The (010) surface of LiCNS [Pnma] (5.4 Å film) was studied in N12-SX (remark: doubtful: the cells may differ in a second way, such as a distortion that only some of them made, so their differences needn't come from the stated change), where its electron affinity equals 2.1 eV.
the (010) Ag2SiTe3 surface [Cc] (6.6 Å thick) was studied in DFT-PBEsol, where its electron affinity equals 5.1 eV.
Within vdW-DF-C09, the (110) Mg2TaN3 surface [C2/c] (5.0 Å thick) is found to have an electron affinity of 2.4 eV.
Within hybrid DFT (HSE06), the (010) Cd2Zn3Se2Te3 surface [Cm] (4.3 Å thick) is found to have an electron affinity of 3.1 eV.
Within DFT-PBEsol, the (100) Cs4TeHI surface [I4mm] (11.3 Å thick) is found to have an electron affinity of 1.2 eV.
Within r²SCAN+D4, the (100) MgAc2O4 surface [I4/mmm] (9.8 Å thick) is found to have an electron affinity of 1.4 eV.
The (100) surface of TaIrO4 [C2/m] (11.9 Å film) was studied in sX-LDA, where its electron affinity equals 5.6 eV.
Within DFT (r2SCAN), the (11-20) CoOsF6 surface [R-3] (5.2 Å thick) is found to have an electron affinity of 6.2 eV.
Within HSE12, the (001) GaP surface [P42/mnm] (5.8 Å thick) is found to have an electron affinity of 4.4 eV. Experimentally, GaP (F-43m) has an electron affinity of 4 eV (300 K).
the (11-20) PbS surface [P63/mmc] (8.1 Å thick) was studied in hybrid DFT (HSE06), where its electron affinity equals 3.3 eV. In the lab, PbS (Fm-3m) shows an electron affinity of 4.6 eV (300 K).
A neutral vacancy on the chlorine sublattice (V_Cl) in a sheet of CoCl3 (supercell of 32 atoms) was studied in hybrid DFT (HSE06) (remark: doubtful), where its electron affinity equals 6.0 eV.
A (100) film of K2CaBr4 (about 12 Å thick (on the ordered crystal's own axes)) was studied in DFT (LDA), where its electron affinity equals 2.2 eV.
Within hybrid DFT (HSE06), the (110) K2LiGaAs2 surface [Cmce] (14.4 Å thick) is found to have an electron affinity of 2.2 eV.
A two-dimensional crystal of Mo2SeS3 [Pm] (thickness of 2 layers) was studied in r²SCAN+rVV10 (remark: doubtful), where its electron affinity equals 4.7 eV.
the (100) Zr2N2O surface [I4/mmm] (8.0 Å thick) was studied in r²SCAN+rVV10, where its electron affinity equals 2.3 eV.
the (010) cation-ordered orthorhombic ZnTiN2 surface (9.7 Å thick) was studied in DFT (r2SCAN), where its electron affinity equals 2.5 eV.
Within DFT (r2SCAN), the (001) YWN3 surface [C2/c] (5.8 Å thick) is found to have an electron affinity of 3.4 eV.
The (100) surface of CsAgCl2 [P4/nmm] (5.0 Å film) was studied in hybrid DFT (HSE06), where its electron affinity equals 2.4 eV.
the (11-20) Mg2STe surface [R3m] (12.8 Å thick) was studied in DFT (r2SCAN), where its electron affinity equals 3.0 eV.
the (010) In2ZrF6 surface [C2/m] (15.5 Å thick) was studied in BEEF-vdW, where its electron affinity equals 3.5 eV.
the (010) CdZn4Se4Te surface [Imm2] (6.2 Å thick) was studied in DFT (LDA), where its electron affinity equals 4.1 eV.
The (11-20) surface of Sr2AuN [R-3m] (7.6 Å film) was studied in DFT-PBEsol, where its electron affinity equals 2.3 eV.
Within hybrid DFT (HSE06), the (110) KNa2Sb surface [Fm-3m] (13.6 Å thick) is found to have an electron affinity of 2.5 eV. Measurements on KNa2Sb (Fm-3m) find an electron affinity of 1 eV.
A two-dimensional crystal of Sb3AsSe6 [P21/m] (thickness of 2 layers) was studied in DFT (LDA), where its electron affinity equals 4.8 eV.